DFT results

crystal	symmetry	functional	E_surf [J/m²]
SiWZr(102) surface	Pnma	DFT-PBEsol	2.76